Relaxed structures from a DFT study of an O vacancy near the interface of HfSiO4 on Si(001)

They can include metastable forms and reference structures, such as a clean host or a free molecule. Learned potentials proposed many of the starting structures, and made any amorphous part.

A periodic cell (H4Hf19O87Si123, charge -1, net moment 1 μB), relaxed in r2SCAN:
233
Lattice="10.8885 0 0 0 10.8885 0 -1.2979 0.0441 32.6726" pbc="T T T"
O 9.254 1.434 0.132
O 1.215 3.946 0.06
O 3.592 6.815 0.062
Si 5.628 10.238 0.433
Si 0.246 5.22 0.469
Si 4.82 5.771 0.456
Si 8.105 2.492 0.644
Si 7.439 8.652 0.629
Si 10.356 0.351 0.694
Si 2.546 7.919 0.724
Si 2.283 2.889 0.754
Si 9.325 4.181 1.741
Si 6.481 1.233 1.771
Si 6.455 6.877 1.8
Si 3.841 9.533 1.845
Si 3.846 4.151 1.919
Si 9.195 9.577 1.89
Si 1.046 1.418 2.052
Si 1.103 6.728 2.068
Si 7.896 5.499 3.1
Si 2.478 0.006 3.235
Si 5.203 2.691 3.162
Si 10.567 8.185 3.232
Si 7.862 0.033 3.289
Si 10.587 2.854 3.299
Si 5.128 8.161 3.283
Si 2.512 5.439 3.396
Si 6.574 4.097 4.512
Si 3.818 1.394 4.59
Si 9.232 1.437 4.614
Si 9.2 6.831 4.579
Si 1.092 9.537 4.582
Si 6.506 9.542 4.63
Si 1.088 4.113 4.698
Si 3.831 6.84 4.709
Si 10.626 0.051 5.924
Si 5.161 0.039 5.97
Si 2.458 2.725 5.99
Si 7.893 2.786 5.965
Si 5.23 5.445 5.95
Si 10.589 5.508 5.969
Si 2.437 8.212 5.997
Si 7.875 8.184 5.974
Si 1.088 1.376 7.348
Si 6.536 1.409 7.313
Si 3.836 4.111 7.311
Si 9.256 4.135 7.345
Si 1.067 6.854 7.335
Si 9.263 9.573 7.291
Si 6.544 6.817 7.358
Si 3.804 9.576 7.355
Si 2.46 5.485 8.646
Si 2.45 0.039 8.716
Si 7.905 0.042 8.651
Si -0.265 2.766 8.69
Si 5.193 2.768 8.668
Si 7.912 5.482 8.72
Si -0.276 8.231 8.668
Si 5.17 8.197 8.697
Si 3.846 1.421 10.031
Si 9.24 1.4 10.039
Si 1.127 4.133 10.038
Si 9.273 6.879 10.047
Si 6.561 9.573 10.041
Si 6.534 4.115 10.064
Si 3.786 6.837 10.051
Si 1.081 9.556 10.06
Si -0.281 0.043 11.382
Si 5.199 0.063 11.38
Si 7.873 2.735 11.419
Si 2.524 2.795 11.385
Si -0.23 5.526 11.367
Si 5.165 5.49 11.397
Si 2.436 8.198 11.425
Si 7.916 8.221 11.417
Si 1.153 1.396 12.657
Si 9.274 4.156 12.663
Si 6.516 6.859 12.747
Si 3.84 9.589 12.72
Si 6.504 1.387 12.84
Si 3.863 4.136 12.824
Si 1.085 6.849 12.828
Si 9.266 9.595 12.797
Si -0.178 2.809 13.908
Si 7.88 5.453 14.029
Si 2.479 0.056 14.055
Si 5.189 8.271 14.103
Si 2.503 5.51 14.167
Si -0.292 8.232 14.182
Si 7.872 10.902 14.184
Si 5.178 2.762 14.254
Si 9.356 1.494 15.244
Si 1.097 4.104 15.407
Si 9.084 6.898 15.428
Si 3.89 6.893 15.514
Si 1.184 9.591 15.482
Si 3.705 1.4 15.57
Si 6.64 4.117 15.558
Si 6.531 9.523 15.635
Si -0.457 5.406 16.537
Si -0.115 0.274 16.613
Si 8.44 3.052 16.723
Si 5.651 5.909 16.694
Si 2.038 2.515 16.884
Si 7.303 7.618 16.891
Si 2.794 8.493 16.86
Si 4.944 10.768 16.863
O 9.423 4.291 17.207
O 0.857 1.409 17.382
O 0.317 6.326 17.635
O 3.929 9.59 17.559
H 9.969 10.452 17.638
O 8.35 2.139 18.047
H 5.246 5.56 18.082
O 5.508 0.653 18.186
O 2.438 3.029 18.37
O 2.26 8.096 18.373
O 7.496 7.711 18.523
Hf 0.563 7.16 19.36
O 2.639 0.365 19.572
Si 5.858 1.026 19.701
O 9.807 8.599 19.803
O -0.282 0.432 19.892
Hf 9.001 1.864 19.89
Hf 1.616 2.02 19.906
Hf 3.138 9.431 19.854
O 7.386 0.793 20.07
O 5.349 2.522 20.094
O 9.909 5.915 20.076
O -0.058 3.253 20.216
O 4.332 5.04 20.349
O 1.879 6.102 20.317
O 1.203 9.042 20.345
O 8.406 3.699 20.433
Hf 8.173 7.316 20.352
Si -0.239 9.811 20.526
O 5.096 10.8 20.695
Si 9.802 4.428 20.767
O 3.973 7.722 20.818
Si 4.385 3.527 20.927
Si 3.35 6.193 20.965
O 2.915 2.93 21.079
O 7.091 6.054 21.552
O 1.414 1.066 22.056
O 9.286 1.618 22.074
O 3.028 9.722 22.077
O -0.561 9.909 22.109
Si 5.455 10.867 22.32
O 9.947 4.743 22.362
O 9.258 7.377 22.361
O 4.985 3.704 22.479
O 6.756 0.847 22.639
O 3.284 6.127 22.573
Si 2.625 0.237 22.771
O 4.141 0.934 22.915
O 5.548 9.366 22.873
Si 8.029 1.764 23.124
Hf 7.301 8.021 23.116
Hf 6.563 5.063 23.179
Hf 3.878 7.964 23.151
Hf -0.199 0.435 23.328
Si 9.59 6.061 23.252
O 7.473 3.232 23.411
O 5.616 6.908 23.626
O 1.921 7.951 23.983
O 8.146 5.99 24.051
O 1.915 0.062 24.212
O 8.873 1.045 24.347
Hf 4.577 2.808 24.28
O -0.09 6.156 24.304
O 7.843 9.299 24.485
Si 1.234 6.803 24.923
O 5.65 1.361 25.002
O -0.237 10.067 24.96
O 3.88 9.005 25.104
O 5.535 4.325 25.202
O 2.918 3.124 25.286
O 2.358 5.681 25.282
Hf 1.734 9.413 25.748
Hf 8.835 10.327 25.759
Si 2.452 4.377 26.226
O 0.908 7.69 26.236
Si 5.869 1.054 26.558
Si 4.493 9.152 26.599
O 7.409 0.676 26.907
O 5.044 10.631 26.919
O 9.807 1.154 26.957
O 1.001 4.234 26.955
O 5.621 8.067 27.022
O 5.523 2.42 27.318
Hf 5.657 4.356 27.276
O 1.175 10.58 27.259
O 8.921 9.133 27.351
O 3.531 4.553 27.455
O 3.148 9.07 27.49
Si 0.178 0.742 27.83
O 7.585 4.639 27.75
O 1.111 1.981 28.397
O 5.149 6.096 28.65
Si 5.774 7.601 28.594
Hf 8.374 1.064 28.675
Hf 0.566 4.05 28.808
O 9.541 3.16 28.909
Si 8.448 8.849 28.862
O 3.531 0.807 29.019
Si 8.619 4.553 28.997
O 7.361 7.631 28.961
O -0.955 5.566 29.059
O -0.625 0.279 29.194
O 7.808 10.221 29.43
O 5.228 3.774 29.541
O 4.891 8.536 29.548
Si 2.307 1.653 29.559
Hf 3.639 5.011 29.732
O 1.59 5.675 29.655
Hf 3.334 9.746 29.656
O 7.137 2.041 29.779
O -1.107 8.478 29.784
O 2.398 3.262 29.897
O 1.604 8.738 29.918
O 7.695 4.518 30.338
Si 6.522 3.364 30.441
Hf 0.151 6.994 30.404
O 1.582 0.617 30.584
Hf 0.177 10.07 30.739
O 3.859 10.236 31.541
O 3.96 5.362 31.601
O -0.975 6.084 31.721
H 6.568 8.293 31.931
O 6.09 3.162 31.97
O 0.384 8.4 32.049
O -1.041 10.785 32.044
H 1.685 2.23 32.328

A periodic cell (H4Hf19O87Si123), relaxed in r2SCAN:
233
Lattice="10.8885 0 0 0 10.8885 0 -1.2979 0.0441 32.6726" pbc="T T T"
O 1.215 3.945 0.048
O 9.254 1.433 0.124
O 3.599 6.817 0.062
Si 0.246 5.22 0.449
Si 4.826 5.77 0.439
Si 5.629 10.238 0.415
Si 8.104 2.493 0.628
Si 7.441 8.652 0.608
Si 10.358 0.35 0.678
Si 2.285 2.887 0.734
Si 2.547 7.92 0.708
Si 9.328 4.181 1.724
Si 6.482 1.231 1.755
Si 6.46 6.877 1.783
Si 3.842 9.534 1.829
Si 3.849 4.149 1.899
Si 9.196 9.574 1.872
Si 1.048 1.418 2.034
Si 1.105 6.726 2.05
Si 5.204 2.689 3.145
Si 7.898 5.498 3.083
Si 2.479 0.006 3.219
Si 10.569 8.182 3.215
Si 7.864 0.03 3.272
Si 10.589 2.853 3.282
Si 5.131 8.161 3.265
Si 2.513 5.435 3.378
Si 6.574 4.096 4.494
Si 3.818 1.394 4.573
Si 9.234 1.433 4.594
Si 9.202 6.829 4.562
Si 1.094 9.536 4.564
Si 6.508 9.54 4.613
Si 1.089 4.112 4.68
Si 3.833 6.838 4.687
Si 10.627 0.048 5.914
Si 5.23 5.444 5.938
Si 5.162 0.036 5.958
Si 2.458 2.724 5.979
Si 7.894 2.783 5.951
Si 10.591 5.505 5.958
Si 2.44 8.21 5.983
Si 7.875 8.183 5.962
Si 1.088 1.374 7.336
Si 6.537 1.408 7.3
Si 3.837 4.111 7.299
Si 9.257 4.131 7.333
Si 6.544 6.816 7.346
Si 1.069 6.852 7.322
Si 3.806 9.573 7.342
Si 9.263 9.571 7.279
Si 7.905 0.039 8.648
Si 2.461 5.483 8.645
Si 2.451 0.036 8.713
Si -0.265 2.763 8.69
Si 5.193 2.766 8.665
Si 7.911 5.479 8.717
Si -0.274 8.228 8.665
Si 5.172 8.196 8.696
Si 3.846 1.419 10.028
Si 9.239 1.397 10.038
Si 1.127 4.131 10.036
Si 9.274 6.875 10.043
Si 6.561 9.571 10.04
Si 6.532 4.112 10.062
Si 3.787 6.836 10.05
Si 1.081 9.554 10.058
Si -0.282 0.04 11.39
Si 5.199 0.061 11.389
Si 7.872 2.733 11.427
Si 2.524 2.792 11.393
Si -0.229 5.522 11.375
Si 5.165 5.487 11.405
Si 2.435 8.197 11.433
Si 7.918 8.218 11.424
Si 1.151 1.395 12.665
Si 9.274 4.153 12.671
Si 3.84 9.587 12.729
Si 6.503 1.386 12.848
Si 3.862 4.134 12.833
Si 1.085 6.847 12.836
Si 6.518 6.855 12.753
Si 9.266 9.591 12.805
Si -0.181 2.806 13.928
Si 7.88 5.45 14.047
Si 2.479 0.054 14.072
Si 5.189 8.267 14.12
Si 2.502 5.507 14.184
Si -0.291 8.227 14.196
Si 7.871 10.899 14.195
Si 5.176 2.761 14.27
Si 9.352 1.488 15.257
Si 1.096 4.103 15.424
Si 9.086 6.896 15.444
Si 3.889 6.889 15.53
Si 1.184 9.585 15.495
Si 3.705 1.401 15.584
Si 6.637 4.115 15.575
Si 6.531 9.523 15.647
Si -0.119 0.265 16.626
Si -0.455 5.408 16.56
Si 8.44 3.048 16.742
Si 5.649 5.907 16.715
Si 2.036 2.512 16.905
Si 7.303 7.618 16.907
Si 2.794 8.491 16.881
Si 4.944 10.768 16.877
O 9.421 4.29 17.217
O 0.853 1.404 17.377
O 0.323 6.332 17.646
O 3.932 9.588 17.559
H 9.966 10.441 17.649
O 8.354 2.128 18.054
H 5.244 5.557 18.102
O 5.508 0.656 18.192
O 2.429 3.027 18.386
O 2.261 8.098 18.39
O 7.497 7.708 18.532
Hf 0.563 7.16 19.381
O 2.633 0.365 19.569
Si 5.859 1.027 19.71
O 9.804 8.597 19.813
O -0.284 0.43 19.9
Hf 9.001 1.859 19.908
Hf 1.618 2.02 19.938
Hf 3.134 9.436 19.883
O 7.386 0.785 20.073
O 5.354 2.526 20.094
O 9.908 5.913 20.081
O -0.058 3.252 20.226
O 4.332 5.041 20.348
O 1.88 6.105 20.334
O 8.406 3.7 20.432
Hf 8.171 7.305 20.366
O 1.199 9.041 20.36
Si -0.245 9.81 20.539
O 5.09 10.805 20.702
Si 9.801 4.426 20.774
O 3.977 7.723 20.827
Si 4.393 3.53 20.933
Si 3.356 6.194 20.976
O 2.925 2.929 21.095
O 7.079 6.062 21.563
O 1.414 1.067 22.061
O 9.284 1.623 22.079
O 3.027 9.725 22.085
O -0.569 9.912 22.12
Si 5.455 10.872 22.328
O 9.942 4.744 22.368
O 9.255 7.376 22.36
O 4.995 3.706 22.482
O 6.754 0.856 22.64
O 3.299 6.123 22.583
Si 2.624 0.24 22.782
O 4.14 0.935 22.923
O 5.551 9.367 22.872
Si 8.028 1.769 23.131
Hf 7.301 8.023 23.131
Hf 6.56 5.064 23.201
Hf 3.882 7.964 23.163
Hf -0.201 0.437 23.34
Si 9.59 6.063 23.258
O 7.48 3.239 23.419
O 5.621 6.916 23.648
O 1.923 7.953 23.985
O 8.147 5.999 24.058
O 1.91 0.067 24.22
O 8.872 1.045 24.35
Hf 4.573 2.808 24.28
O -0.088 6.16 24.304
O 7.836 9.3 24.495
Si 1.237 6.803 24.925
O 5.653 1.365 25
O -0.239 10.066 24.966
O 3.88 9.013 25.102
O 5.534 4.331 25.194
O 2.916 3.123 25.287
O 2.362 5.682 25.279
Hf 1.731 9.413 25.754
Hf 8.833 10.33 25.767
Si 2.45 4.378 26.224
O 0.91 7.688 26.239
Si 5.868 1.06 26.558
Si 4.497 9.158 26.596
O 7.408 0.682 26.907
O 0.997 4.238 26.949
O 5.045 10.636 26.918
O 9.807 1.155 26.953
O 5.623 8.072 27.02
O 5.521 2.428 27.313
Hf 5.657 4.363 27.27
O 1.169 10.57 27.271
O 8.916 9.135 27.353
O 3.528 4.555 27.453
O 3.151 9.073 27.488
O 7.583 4.646 27.745
Si 0.175 0.744 27.828
O 1.112 1.983 28.387
O 5.146 6.099 28.643
Si 5.772 7.604 28.592
Hf 8.371 1.07 28.674
Hf 0.564 4.05 28.801
O 9.538 3.166 28.904
Si 8.441 8.854 28.864
O 3.535 0.81 29.008
Si 8.617 4.56 28.992
O 7.357 7.635 28.966
O -0.956 5.572 29.052
O -0.629 0.29 29.195
O 7.805 10.228 29.433
Si 2.31 1.654 29.547
O 5.227 3.779 29.534
O 4.886 8.537 29.546
O 1.589 5.676 29.648
Hf 3.328 9.747 29.637
Hf 3.636 5.013 29.717
O 7.136 2.045 29.78
O -1.11 8.484 29.78
O 2.397 3.263 29.891
O 1.6 8.734 29.907
O 7.694 4.524 30.334
Si 6.521 3.372 30.433
Hf 0.148 6.995 30.383
O 1.588 0.613 30.571
Hf 0.179 10.07 30.724
O 3.857 10.239 31.53
O 3.964 5.363 31.591
O -0.977 6.089 31.71
H 6.573 8.29 31.913
O 6.087 3.17 31.965
O 0.387 8.399 32.04
O -1.034 10.783 32.038
H 1.685 2.223 32.312

A periodic cell (H4Hf19O87Si123, charge +1, net moment 1 μB), relaxed in r2SCAN:
233
Lattice="10.8885 0 0 0 10.8885 0 -1.2979 0.0441 32.6726" pbc="T T T"
O 1.215 3.948 0.04
O 9.248 1.437 0.11
O 3.596 6.815 0.053
Si 4.824 5.772 0.445
Si 5.634 10.243 0.424
Si 0.246 5.219 0.453
Si 8.099 2.496 0.62
Si 7.441 8.652 0.607
Si 10.352 0.358 0.675
Si 2.284 2.888 0.73
Si 2.552 7.921 0.713
Si 9.325 4.181 1.72
Si 6.484 1.235 1.757
Si 6.461 6.878 1.783
Si 3.845 9.535 1.832
Si 3.847 4.147 1.899
Si 9.198 9.576 1.868
Si 1.046 1.421 2.031
Si 1.106 6.727 2.051
Si 5.204 2.69 3.145
Si 7.898 5.497 3.082
Si 2.478 0.007 3.217
Si 10.57 8.184 3.213
Si 7.867 0.03 3.271
Si 10.588 2.853 3.28
Si 5.133 8.161 3.267
Si 2.514 5.435 3.378
Si 6.576 4.095 4.493
Si 3.819 1.392 4.572
Si 9.236 1.432 4.594
Si 9.204 6.828 4.559
Si 1.096 9.535 4.563
Si 6.511 9.54 4.613
Si 1.089 4.11 4.678
Si 3.835 6.836 4.687
Si 10.63 0.046 5.913
Si 7.896 2.781 5.95
Si 5.233 5.442 5.937
Si 5.164 0.035 5.956
Si 2.459 2.723 5.977
Si 10.593 5.503 5.956
Si 2.442 8.208 5.982
Si 7.878 8.181 5.961
Si 1.092 1.371 7.336
Si 6.54 1.404 7.298
Si 3.84 4.107 7.297
Si 9.26 4.128 7.331
Si 1.073 6.849 7.32
Si 6.548 6.812 7.345
Si 3.81 9.57 7.341
Si 9.268 9.567 7.278
Si 7.909 0.034 8.645
Si 2.465 5.479 8.643
Si 2.455 0.032 8.713
Si -0.262 2.759 8.687
Si 5.196 2.762 8.664
Si 7.915 5.474 8.717
Si -0.269 8.223 8.665
Si 5.176 8.192 8.694
Si 3.851 1.413 10.029
Si 9.244 1.39 10.034
Si 1.132 4.126 10.032
Si 3.793 6.83 10.047
Si 9.279 6.869 10.043
Si 6.567 9.566 10.037
Si 6.537 4.105 10.062
Si 1.087 9.548 10.059
Si -0.278 0.034 11.389
Si 5.207 0.054 11.388
Si 7.877 2.722 11.425
Si 2.527 2.787 11.391
Si -0.224 5.516 11.374
Si 5.169 5.479 11.403
Si 2.445 8.191 11.433
Si 7.923 8.213 11.423
Si 1.155 1.388 12.663
Si 9.282 4.14 12.664
Si 6.525 6.847 12.75
Si 3.852 9.579 12.731
Si 3.866 4.126 12.831
Si 1.093 6.841 12.833
Si 9.271 9.586 12.806
Si 6.511 1.374 12.85
Si -0.177 2.795 13.931
Si 7.886 5.434 14.037
Si 2.486 0.047 14.067
Si 5.201 8.257 14.126
Si 2.506 5.5 14.182
Si -0.28 8.225 14.193
Si 7.881 10.889 14.207
Si 5.18 2.749 14.266
Si 9.362 1.479 15.271
Si 1.103 4.094 15.424
Si 9.103 6.876 15.427
Si 3.895 6.877 15.531
Si 1.192 9.585 15.497
Si 3.71 1.388 15.584
Si 6.64 4.104 15.566
Si 6.544 9.507 15.665
Si -0.103 0.264 16.641
Si -0.451 5.39 16.562
Si 8.436 3.045 16.741
Si 5.651 5.888 16.713
Si 2.047 2.509 16.906
Si 7.326 7.573 16.891
Si 2.802 8.483 16.874
Si 4.948 10.755 16.877
O 9.42 4.283 17.23
O 0.863 1.405 17.409
O 3.936 9.576 17.584
O 0.314 6.311 17.669
H 9.984 10.432 17.662
O 8.329 2.14 18.069
H 5.263 5.549 18.109
O 5.51 0.655 18.19
O 2.442 3.035 18.388
O 2.257 8.09 18.39
O 7.572 7.579 18.532
Hf 0.59 7.177 19.369
O 2.634 0.368 19.57
Si 5.865 1.026 19.702
O 9.793 8.584 19.843
O -0.302 0.431 19.898
Hf 8.988 1.858 19.903
Hf 1.616 2.02 19.915
Hf 3.14 9.441 19.863
O 7.389 0.755 20.076
O 5.368 2.523 20.103
O 9.863 5.907 20.057
O -0.067 3.259 20.228
O 4.319 5.031 20.346
Hf 8.226 7.206 20.347
O 8.385 3.707 20.449
O 1.863 6.117 20.375
O 1.196 9.058 20.353
Si -0.25 9.817 20.541
O 5.088 10.804 20.692
Si 9.789 4.413 20.777
O 3.98 7.724 20.813
Si 4.39 3.52 20.933
Si 3.362 6.195 20.978
O 2.926 2.91 21.093
O 7.014 6.161 21.596
O 1.401 1.048 22.051
O 9.28 1.638 22.083
O 3.04 9.72 22.085
O -0.605 9.914 22.115
Si 5.444 10.885 22.317
O 9.932 4.785 22.357
O 9.207 7.405 22.36
O 4.993 3.701 22.485
O 6.744 0.87 22.627
O 3.35 6.124 22.589
Si 2.612 0.232 22.778
O 5.596 9.358 22.812
O 4.132 0.927 22.925
Si 8.02 1.78 23.129
Hf 6.519 5.054 23.249
Hf 3.874 7.976 23.17
Hf 7.274 8.017 23.205
Hf -0.214 0.433 23.345
Si 9.572 6.088 23.261
O 7.495 3.266 23.406
O 5.628 6.944 23.732
O 1.931 7.952 23.976
O 8.129 6.016 24.06
O 1.898 0.062 24.215
O 8.839 1.02 24.34
Hf 4.552 2.798 24.292
O -0.108 6.208 24.293
O 7.795 9.224 24.592
Si 1.234 6.813 24.923
O 5.668 1.371 24.985
O -0.26 10.062 24.958
O 3.903 9.031 25.077
O 5.533 4.347 25.154
O 2.903 3.12 25.296
O 2.336 5.668 25.252
Hf 1.743 9.42 25.768
Hf 8.837 10.338 25.803
Si 2.434 4.383 26.226
O 0.914 7.696 26.235
Si 5.869 1.073 26.552
Si 4.505 9.166 26.584
O 7.406 0.702 26.917
O 9.804 1.148 26.949
O 5.048 10.646 26.901
O 0.986 4.248 26.952
O 5.626 8.078 27.007
O 5.492 2.449 27.274
Hf 5.647 4.383 27.285
O 1.162 10.583 27.258
O 3.523 4.582 27.437
O 8.929 9.153 27.375
O 3.146 9.084 27.453
O 7.575 4.653 27.74
Si 0.174 0.753 27.834
O 1.111 1.993 28.383
O 5.142 6.115 28.639
Si 5.772 7.618 28.586
Hf 8.371 1.08 28.693
Hf 0.556 4.059 28.809
O 9.528 3.167 28.902
Si 8.443 8.863 28.887
O 3.539 0.824 28.993
Si 8.611 4.565 28.991
O 7.356 7.645 28.96
O -0.961 5.574 29.051
O -0.626 0.297 29.198
O 7.801 10.237 29.445
Si 2.316 1.667 29.54
O 5.224 3.796 29.507
O 4.886 8.561 29.525
O 1.585 5.684 29.648
Hf 3.625 5.031 29.726
Hf 3.332 9.771 29.658
O 7.112 2.055 29.762
O -1.109 8.492 29.795
O 2.4 3.276 29.881
O 1.608 8.749 29.904
O 7.685 4.53 30.328
Si 6.507 3.382 30.427
Hf 0.149 7.004 30.401
O 1.6 0.619 30.561
Hf 0.187 10.079 30.734
O 3.862 10.251 31.534
O 3.965 5.365 31.591
O -0.979 6.091 31.712
H 6.567 8.293 31.909
O 6.074 3.172 31.954
O 0.392 8.407 32.041
O -1.035 10.796 32.032
H 1.685 2.227 32.306

A periodic cell (H4Hf19O87Si123, charge +2), relaxed in r2SCAN:
233
Lattice="10.8885 0 0 0 10.8885 0 -1.2979 0.0441 32.6726" pbc="T T T"
O 1.213 3.946 0.034
O 3.59 6.806 0.047
O 9.239 1.436 0.095
Si 5.639 10.241 0.443
Si 0.241 5.212 0.461
Si 4.82 5.767 0.454
Si 8.09 2.493 0.614
Si 7.44 8.645 0.611
Si 10.343 0.36 0.672
Si 2.279 2.885 0.729
Si 2.555 7.913 0.724
Si 9.318 4.173 1.72
Si 6.484 1.233 1.764
Si 6.458 6.873 1.787
Si 3.845 9.53 1.838
Si 3.843 4.14 1.901
Si 9.197 9.572 1.866
Si 1.041 1.416 2.029
Si 1.104 6.72 2.055
Si 5.199 2.685 3.15
Si 7.894 5.49 3.085
Si 10.567 8.179 3.214
Si 2.471 10.89 3.218
Si 7.868 0.024 3.273
Si 10.582 2.847 3.28
Si 5.132 8.154 3.272
Si 2.512 5.428 3.381
Si 6.574 4.087 4.496
Si 3.815 1.384 4.573
Si 9.236 1.424 4.597
Si 9.202 6.821 4.559
Si 1.093 9.527 4.565
Si 6.511 9.533 4.615
Si 1.085 4.102 4.679
Si 3.833 6.828 4.691
Si 10.629 0.037 5.915
Si 5.231 5.433 5.94
Si 5.161 0.026 5.956
Si 2.455 2.714 5.978
Si 7.894 2.772 5.952
Si 10.59 5.495 5.956
Si 2.44 8.2 5.983
Si 7.877 8.172 5.962
Si 1.091 1.361 7.338
Si 6.537 1.394 7.298
Si 3.838 4.096 7.298
Si 9.258 4.119 7.332
Si 1.071 6.839 7.32
Si 6.547 6.802 7.346
Si 3.808 9.56 7.342
Si 9.267 9.556 7.279
Si 7.906 0.023 8.644
Si 2.462 5.468 8.642
Si 2.454 0.021 8.713
Si -0.265 2.749 8.688
Si 5.193 2.75 8.664
Si 7.914 5.463 8.717
Si -0.27 8.212 8.665
Si 5.174 8.181 8.694
Si 3.851 1.4 10.03
Si 9.242 1.377 10.033
Si 1.13 4.115 10.032
Si 3.792 6.818 10.046
Si 9.279 6.858 10.043
Si 6.566 9.554 10.037
Si 6.536 4.092 10.061
Si 1.087 9.536 10.059
Si -0.281 0.021 11.387
Si 5.208 0.041 11.389
Si 7.875 2.708 11.425
Si 2.525 2.773 11.39
Si -0.225 5.505 11.374
Si 5.167 5.465 11.401
Si 2.445 8.178 11.432
Si 7.923 8.201 11.422
Si 1.152 1.373 12.661
Si 9.282 4.124 12.662
Si 6.525 6.831 12.745
Si 3.854 9.564 12.731
Si 3.865 4.11 12.828
Si 1.093 6.83 12.832
Si 9.271 9.574 12.807
Si 6.513 1.358 12.853
Si -0.18 2.778 13.931
Si 7.883 5.416 14.031
Si 2.483 0.032 14.063
Si 5.205 8.24 14.123
Si 2.504 5.484 14.177
Si -0.279 8.214 14.194
Si 7.885 10.876 14.213
Si 5.177 2.733 14.264
Si 9.366 1.466 15.284
Si 1.104 4.076 15.42
Si 9.106 6.856 15.419
Si 3.898 6.856 15.522
Si 1.193 9.576 15.502
Si 3.706 1.37 15.581
Si 6.636 4.087 15.563
Si 6.548 9.488 15.668
Si -0.456 5.365 16.552
Si -0.095 0.256 16.657
Si 8.428 3.034 16.741
Si 5.647 5.868 16.713
Si 2.05 2.498 16.903
Si 7.329 7.542 16.877
Si 2.81 8.462 16.857
Si 4.944 10.734 16.867
O 9.418 4.266 17.244
O 0.865 1.4 17.449
O 3.935 9.556 17.601
O 0.307 6.285 17.672
H 9.988 10.421 17.674
O 8.306 2.143 18.086
H 5.266 5.539 18.114
O 5.513 0.636 18.181
O 2.452 3.03 18.389
O 2.27 8.054 18.384
O 7.597 7.5 18.538
Hf 0.634 7.16 19.344
O 2.63 0.342 19.564
Si 5.871 1 19.687
Hf 3.148 9.421 19.835
O -0.337 0.395 19.895
Hf 8.973 1.826 19.897
Hf 1.615 1.993 19.884
O 9.758 8.532 19.895
O 9.849 5.838 20.004
O 7.392 0.696 20.073
O 5.388 2.496 20.109
O -0.074 3.222 20.259
O 4.322 4.996 20.344
Hf 8.292 7.066 20.294
O 1.181 9.043 20.328
O 1.858 6.084 20.392
O 8.364 3.694 20.471
Si -0.263 9.79 20.548
O 5.084 10.782 20.679
Si 9.782 4.364 20.79
O 3.966 7.7 20.802
Si 4.388 3.482 20.926
Si 3.372 6.165 20.972
O 2.928 2.866 21.08
O 6.938 6.319 21.615
O 1.396 1.009 22.037
O 9.275 1.635 22.085
O 3.057 9.693 22.078
O -0.622 9.895 22.12
O 9.895 4.857 22.338
Si 5.45 10.87 22.299
O 9.078 7.482 22.36
O 4.985 3.666 22.486
O 6.741 0.867 22.613
O 3.396 6.094 22.587
O 5.68 9.313 22.727
Si 2.608 0.204 22.77
O 4.138 0.885 22.93
Si 8.013 1.782 23.126
Si 9.515 6.147 23.248
Hf 3.854 7.959 23.162
Hf -0.22 0.42 23.347
Hf 6.459 5.027 23.263
O 7.501 3.282 23.378
Hf 7.207 7.989 23.392
O 5.596 6.931 23.85
O 1.942 7.938 23.959
O 8.088 6.021 24.064
O 1.89 0.041 24.207
O 8.816 1.006 24.335
Hf 4.541 2.765 24.312
O -0.163 6.312 24.255
O 7.698 9.191 24.756
Si 1.212 6.818 24.909
O -0.286 10.051 24.947
O 5.697 1.354 24.975
O 3.938 9.042 25.036
O 5.535 4.343 25.105
O 2.264 5.625 25.199
O 2.894 3.104 25.305
Hf 1.757 9.419 25.778
Hf 8.848 10.369 25.853
Si 2.411 4.377 26.221
O 0.917 7.695 26.224
Si 5.871 1.075 26.554
Si 4.517 9.161 26.561
O 7.407 0.738 26.947
O 5.065 10.636 26.89
O 9.807 1.15 26.958
O 0.974 4.242 26.963
O 5.624 8.061 26.989
O 5.435 2.461 27.224
O 1.157 10.594 27.235
Hf 5.632 4.391 27.309
O 3.517 4.625 27.403
O 3.143 9.083 27.405
O 8.951 9.183 27.407
O 7.565 4.642 27.74
Si 0.18 0.756 27.846
O 1.114 1.996 28.388
O 5.142 6.123 28.647
Si 5.775 7.624 28.578
Hf 8.376 1.086 28.729
Hf 0.548 4.061 28.825
O 9.518 3.159 28.916
O 7.36 7.654 28.948
Si 8.448 8.872 28.915
O 3.546 0.832 28.983
Si 8.603 4.561 28.996
O -0.97 5.567 29.052
O -0.614 0.293 29.206
Si 2.326 1.675 29.541
O 5.215 3.804 29.48
O 4.89 8.582 29.498
O 7.803 10.242 29.472
O 7.082 2.061 29.747
Hf 3.612 5.051 29.738
O 1.578 5.688 29.652
Hf 3.345 9.791 29.686
O -1.105 8.493 29.815
O 2.406 3.286 29.875
O 1.624 8.763 29.906
O 7.668 4.531 30.325
Si 6.487 3.387 30.424
Hf 0.146 7.006 30.427
O 1.618 0.624 30.561
Hf 0.202 10.083 30.753
O 3.873 10.255 31.544
O 3.965 5.364 31.593
O -0.986 6.088 31.716
O 6.053 3.168 31.947
H 6.556 8.29 31.908
O 0.397 8.406 32.047
O -1.038 10.804 32.027
H 1.681 2.228 32.302
